ordered Cd₀.₂₅Zn₀.₇₅S₀.₅Te₀.₅ [P3m1, no. 156] by Stillinger-Weber (force field) => lowest Γ-point phonon frequency excluding acoustic modes (imaginary reported as negative) 49.28 1/cm
CdHg₂S₃ [Cc, no. 9] by Stillinger-Weber (force field) => lowest Γ-point phonon frequency excluding acoustic modes (imaginary reported as negative) 63.82 1/cm
La₂FeGe₄ [Amm2, no. 38] by DFT (PBEsol) => lowest Γ-point phonon frequency excluding acoustic modes (imaginary reported as negative) 79.51 1/cm
Ti₄InBiN₂ [P-6m2, no. 187] by DFT (PBEsol) => lowest Γ-point phonon frequency excluding acoustic modes (imaginary reported as negative) 58.31 1/cm
V₉Ir [C2/m, no. 12] by MACE-MPA-0 (machine-learned potential) => lowest Γ-point phonon frequency excluding acoustic modes (imaginary reported as negative) 125.3 1/cm
CaMgGa2 [Fm-3m] by DFT (PBEsol) => lowest Γ-point phonon frequency excluding acoustic modes (imaginary reported as negative) 98.99 1/cm
SrLaCu₂Sb₂ [P-3m1, no. 164] by MACE-MPA-0 (machine-learned potential) => lowest Γ-point phonon frequency excluding acoustic modes (imaginary reported as negative) 67.79 1/cm
InGeTe₃ [P2₁/m, no. 11] by DFT (LDA) => lowest Γ-point phonon frequency excluding acoustic modes (imaginary reported as negative) 22.82 1/cm
TiTa₂Mo₃ [P4/mmm, no. 123] by EAM (force field) => lowest Γ-point phonon frequency excluding acoustic modes (imaginary reported as negative) 83.51 1/cm
Mg4Pt2PdAg [R-3m] by EAM (force field) => lowest Γ-point phonon frequency excluding acoustic modes (imaginary reported as negative) 65.45 1/cm
ScHf₄N₄ [I4/m, no. 87] by DFT (PBEsol) => lowest Γ-point phonon frequency excluding acoustic modes (imaginary reported as negative) 139.2 1/cm
SrHfPt [P4/nmm] by DFT (PBEsol) => lowest Γ-point phonon frequency excluding acoustic modes (imaginary reported as negative) 65.39 1/cm
Pd₃AsSe [C2/m, no. 12] by DFT (PBEsol) => lowest Γ-point phonon frequency excluding acoustic modes (imaginary reported as negative) 46.13 1/cm
Ru₂Ni₃Al₅ [Cmmm, no. 65] by PET-OMat-S (machine-learned potential) => lowest Γ-point phonon frequency excluding acoustic modes (imaginary reported as negative) 95.23 1/cm
Y₆AsSb₅ [C2/m, no. 12] by DFT (PBEsol) => lowest Γ-point phonon frequency excluding acoustic modes (imaginary reported as negative) 69.08 1/cm
Co₇Ni₂ [P-31m, no. 162] by PET-OMat-S (machine-learned potential) => lowest Γ-point phonon frequency excluding acoustic modes (imaginary reported as negative) 124.4 1/cm
Nb₆WPt [I4/mmm, no. 139] by PET-OMAD-S (machine-learned potential) => lowest Γ-point phonon frequency excluding acoustic modes (imaginary reported as negative) 93.55 1/cm
Ti₂NbIn [P4/mmm, no. 123] by DFT (PBEsol) => lowest Γ-point phonon frequency excluding acoustic modes (imaginary reported as negative) 133.6 1/cm
VNbO4 [C2/m] by PET-OMat-S (machine-learned potential) => lowest Γ-point phonon frequency excluding acoustic modes (imaginary reported as negative) 102.2 1/cm
Nb₈Au [I4/mmm, no. 139] by DFT (PBEsol) => lowest Γ-point phonon frequency excluding acoustic modes (imaginary reported as negative) 98.59 1/cm
NaRuBi₂O₆ [P2₁/c, no. 14] by DFT (PBEsol) (remark: not the ground state) => lowest Γ-point phonon frequency excluding acoustic modes (imaginary reported as negative) 59.19 1/cm
Zr₄SnC₂Sb [P-6m2, no. 187] by DFT (PBEsol) => lowest Γ-point phonon frequency excluding acoustic modes (imaginary reported as negative) 72.12 1/cm
TiNb₃C₃ [R3m, no. 160] by MACE-MPA-0 (machine-learned potential) => lowest Γ-point phonon frequency excluding acoustic modes (imaginary reported as negative) 92.23 1/cm
MnPt₇Si₂ [I4/mmm, no. 139] by PET-OMat-S (machine-learned potential) (remark: not the ground state) => lowest Γ-point phonon frequency excluding acoustic modes (imaginary reported as negative) 59.12 1/cm